Computed values

We ran PBEsol on sphalerite-type ZnO with Mg occupying 50% of the cation sublattice (zero external stress, random alloy modelled by one Zn24Mg24O48 SQS) (remark: not checked against measurements) and found that its energy referenced to the wurtzite polymorph is 32.1 meV per formula unit.
When rock salt Al0.75Sc0.25N with Ga on 8.33% of the cation sites (stress-free, one quasi-random Al32Sc12Ga4N48 cell) is calculated with LDA (remark: the same calculation in r2SCAN+rVV10 missed its lab check), the energy referenced to the wurtzite polymorph is 104.4 meV per formula unit.
We ran PBEsol on layered hexagonal phase of Al0.75Sc0.25N with a lanthanum cation fraction of 2.08%, constrained to stay flat (zero external stress, random alloy modelled by one Al35Sc12LaN48 SQS) (remark: not checked against measurements) and found that its energy referenced to the wurtzite polymorph is 100.6 meV per formula unit.
We ran r2SCAN+rVV10 on Mg/Sn co-doped zinc-blende AlN (4.17% Mg and 4.17% Sn, as fractions of cation sites) (zero external stress, random alloy modelled by one Al44Mg2Sn2N48 SQS) (remark: not checked against measurements) and found that its energy referenced to the wurtzite polymorph is 55.9 meV per formula unit.
When rock salt-type GaN:Mg,Nb (25% Mg, 12.5% Nb, relative to all cations) (zero external stress, random alloy modelled by one Ga30Mg12Nb6N48 SQS) is calculated with PBEsol (remark: the same calculation in r2SCAN+rVV10 missed its lab check), the energy referenced to the wurtzite polymorph is 356.7 meV per formula unit.
When Ca/Zr co-doped zinc-blende GaN (12.5% Ca and 12.5% Zr, as fractions of cation sites) (zero external stress, random alloy modelled by one Ga36Ca6Zr6N48 SQS) is calculated with PBEsol (remark: not checked against measurements; sensitive to the k-mesh or electronic state), the energy referenced to the wurtzite polymorph is 35.6 meV per formula unit.
We ran PBEsol on sphalerite-type GaN with Lu occupying 4.17% of the cation sublattice (zero external stress, random alloy modelled by one Ga46Lu2N48 SQS) (remark: not checked against measurements) and found that its energy referenced to the wurtzite polymorph is 16.2 meV per formula unit.
We ran r²SCAN on planar-constrained hexagonal h-AlN with 12.5% of the cations replaced by Be and 12.5% by Si (zero external stress, random alloy modelled by one Al36Be6Si6N48 SQS) (remark: not checked against measurements) and found that its energy referenced to the wurtzite polymorph is 279.0 meV per formula unit.
When rock salt Ga0.75Sc0.25N with La on 4.17% of the cation sites (stress-free, one quasi-random Ga34Sc12La2N48 cell) is calculated with r2SCAN+rVV10 (remark: this method missed its lab check), the energy referenced to the wurtzite polymorph is 482.1 meV per formula unit.
When the layered hexagonal polymorph of GaN (kept unbuckled) with scandium on 41.7% of all metal sites and every other basal plane left dopant-free (no external stress, supercell composition Ga28Sc20N48) is calculated with LDA (remark: not checked against measurements), the energy referenced to the wurtzite polymorph is 133.3 meV per formula unit.
We ran r²SCAN on sphalerite-type GaN with Nd occupying 4.17% of the cation sublattice (zero external stress, random alloy modelled by one Ga46Nd2N48 SQS) (remark: not checked against measurements) and found that its energy referenced to the wurtzite polymorph is 20.1 meV per formula unit.
We ran HSE06 on r2SCAN+rVV10 geometries on layered hexagonal (held flat) Al0.75Sc0.25N with Ga on 33.3% of the cation sites (stress-free, one quasi-random Al20Ga16Sc12N48 cell) (remark: not checked against measurements) and found that its energy referenced to the wurtzite polymorph is 205.4 meV per formula unit.
We ran HSE06 on r2SCAN+rVV10 geometries on rocksalt GaN co-doped with 2.08% Zn on the cation sublattice and 2.08% O on the anion sublattice (zero external stress, random alloy modelled by one Ga47ZnN47O SQS) (remark: the same calculation in r2SCAN+rVV10 missed its lab check) and found that its energy referenced to the wurtzite polymorph is 934.2 meV per formula unit.
We ran LDA on layered hexagonal phase of AlN with a boron cation fraction of 6.25%, constrained to stay flat (zero external stress, random alloy modelled by one Al45B3N48 SQS) (remark: not checked against measurements) and found that its energy referenced to the wurtzite polymorph is 236.4 meV per formula unit.
We ran HSE06 on r2SCAN+rVV10 geometries on zinc blende GaN with Ca on 16.7% of the cation sites and Si on 16.7% of the cation sites (stress-free, one quasi-random Ga32Ca8Si8N48 cell) (remark: not checked against measurements) and found that its energy referenced to the wurtzite polymorph is 37.0 meV per formula unit.
We ran r2SCAN+rVV10 on layered hexagonal (held flat) Al0.83Sc0.17N with La on 16.7% of the cation sites (stress-free, one quasi-random Al32Sc8La8N48 cell) (remark: not checked against measurements) and found that its energy referenced to the wurtzite polymorph is 216.4 meV per formula unit.
When sphalerite-type AlN with Sc occupying 50% of the cation sublattice (zero external stress, random alloy modelled by one Al24Sc24N48 SQS) is calculated with PBEsol (remark: not checked against measurements), the energy referenced to the wurtzite polymorph is 67.1 meV per formula unit.
We ran LDA on layered hexagonal Zn0.67Mg0.33O, held flat, with Ga substituted on 12.5% of cation sites and 6.25% of cation sites left vacant for charge compensation (zero external stress, random alloy modelled by one Zn23Mg16Ga6O48 SQS) (remark: not checked against measurements) and found that its energy referenced to the wurtzite polymorph is 3.2 meV per formula unit.
When indium-doped GaN, rocksalt phase, doping level 4.17% of cation sites (zero external stress, random alloy modelled by one Ga46In2N48 SQS) is calculated with HSE06 on r2SCAN+rVV10 geometries (remark: the same calculation in r2SCAN+rVV10 missed its lab check), the energy referenced to the wurtzite polymorph is 943.1 meV per formula unit.
When rocksalt-phase Al0.75Sc0.25N, O on 12.5% of anion sites, compensating cation vacancies on 4.17% of cation sites (zero external stress, random alloy modelled by one Al34Sc12N42O6 SQS) is calculated with r2SCAN+rVV10 (remark: this method missed its lab check), the energy referenced to the wurtzite polymorph is 132.8 meV per formula unit.
When sphalerite-type ZnO with Ca occupying 25% of the cation sublattice (zero external stress, random alloy modelled by one Zn36Ca12O48 SQS) is calculated with r²SCAN (remark: not checked against measurements), the energy referenced to the wurtzite polymorph is 46.9 meV per formula unit.
We ran LDA on scandium-doped AlN, rocksalt phase, doping level 41.7% of cation sites (zero external stress, random alloy modelled by one Al28Sc20N48 SQS) (remark: the same calculation in r2SCAN+rVV10 missed its lab check) and found that its energy referenced to the wurtzite polymorph is -107.8 meV per formula unit.
We ran PBEsol on rocksalt GaN co-doped with 8.33% Be on the cation sublattice and 8.33% O on the anion sublattice (zero external stress, random alloy modelled by one Ga44Be4N44O4 SQS) (remark: the same calculation in r2SCAN+rVV10 missed its lab check) and found that its energy referenced to the wurtzite polymorph is 802.4 meV per formula unit.
We ran r2SCAN+rVV10 on planar-constrained hexagonal h-AlN with 8.33% of the cations replaced by Ca and 8.33% by Ti (zero external stress, random alloy modelled by one Al40Ca4Ti4N48 SQS) (remark: not checked against measurements) and found that its energy referenced to the wurtzite polymorph is 179.9 meV per formula unit.
We ran r2SCAN+rVV10 on layered hexagonal phase of ZnO with a magnesium cation fraction of 41.7%, constrained to stay flat (zero external stress, random alloy modelled by one Zn28Mg20O48 SQS) (remark: not checked against measurements) and found that its energy referenced to the wurtzite polymorph is 24.2 meV per formula unit.
We ran r2SCAN+rVV10 on sphalerite-type AlN with Yb occupying 25% of the cation sublattice (zero external stress, random alloy modelled by one Al36Yb12N48 SQS) (remark: not checked against measurements) and found that its energy referenced to the wurtzite polymorph is 110.9 meV per formula unit.
When halite-structured GaN with a cation-site Be occupancy of 6.25% and compensating nitrogen vacancies making up 2.08% of the N sublattice (zero external stress, random alloy modelled by one Ga45Be3N47 SQS) is calculated with PBEsol (remark: the same calculation in r2SCAN+rVV10 missed its lab check), the energy referenced to the wurtzite polymorph is 787.5 meV per formula unit.
When zinc blende GaN with Lu on 41.7% of the cation sites (stress-free, one quasi-random Ga28Lu20N48 cell) is calculated with PBEsol (remark: not checked against measurements), the energy referenced to the wurtzite polymorph is 69.0 meV per formula unit.
We ran HSE06 on r2SCAN+rVV10 geometries on yttrium-doped AlN, rocksalt phase, doping level 8.33% of cation sites (zero external stress, random alloy modelled by one Al44Y4N48 SQS) (remark: the same calculation in r2SCAN+rVV10 missed its lab check) and found that its energy referenced to the wurtzite polymorph is 358.1 meV per formula unit.
When layered h-AlN (constrained flat) doped with 8.33 cat.% Zn and with O on 8.33% of the anion sites (zero external stress, random alloy modelled by one Al44Zn4N44O4 SQS) is calculated with r²SCAN (remark: not checked against measurements), the energy referenced to the wurtzite polymorph is 234.4 meV per formula unit.
We ran HSE06 on r2SCAN+rVV10 geometries on zinc blende AlN with Ca on 16.7% of the cation sites and Hf on 16.7% of the cation sites (stress-free, one quasi-random Al32Ca8Hf8N48 cell) (remark: not checked against measurements) and found that its energy referenced to the wurtzite polymorph is 76.7 meV per formula unit.
When Mg/Ta co-doped zinc-blende AlN (8.33% Mg and 4.17% Ta, as fractions of cation sites) (zero external stress, random alloy modelled by one Al42Mg4Ta2N48 SQS) is calculated with LDA (remark: not checked against measurements), the energy referenced to the wurtzite polymorph is 89.7 meV per formula unit.